compound	space group	theory	result
HfZr4N	P63/mmc	r²SCAN	crystal density 7.81 g/cm3; energy relative to the most stable decomposition products 62 meV atom⁻¹; atomisation energy per atom 6.30 eV atom⁻¹; DOS at the Fermi level 0.84 per eV per atom
Zn₁₅NiO₁₆	Cm, No. 8	r2SCANh	crystal density 5.73 g/cm3; energy relative to the most stable decomposition products 24 meV atom⁻¹
Ta₃O₆N	C2/m, No. 12	r2SCAN+rVV10	crystal density 7.87 g/cm3; energy relative to the most stable decomposition products 96 meV atom⁻¹; atomisation energy per atom 7.42 eV atom⁻¹; DOS at the Fermi level 0.07 per eV per atom
NiCdIn₄	I4/mcm, No. 140	r²SCAN	crystal density 8.16 g/cm3; atomisation energy per atom 2.61 eV atom⁻¹; DOS at the Fermi level 0.40 per eV per atom